crystal & case & theory & remark & result \\
\hline
W_Ga with added H near the a-SiO2/a-InGaZnO4 interface & 0.3 Å into the amorphous InGaZnO4 from interface 1 & r2SCAN & one site in one model; one charge is only metastable; the passivant doesn't stay bonded at the defect; includes a wider rearrangement of the stack; its depth differs with its charge; not checked against measurements & ε(+2/+1) − E_VBM, a-InGaZnO4 2.67 eV; ε(+2/0) − E_VBM, a-InGaZnO4 2.53 eV \\
O vacancy decorated with NH near the interface of amorphous Al2O3 on amorphous InGaZnO4 & 6.4 Å into the amorphous InGaZnO4 from interface 1 & HSE06 & one site in one model; a metastable level; the passivant doesn't stay bonded at the defect; the defect moves or rebonds away from this site; includes a wider rearrangement of the stack; an unsure charge correction; its depth differs with its charge; this method missed its lab check & ε(+6/+5) − E_VBM, a-InGaZnO4 1.16 eV \\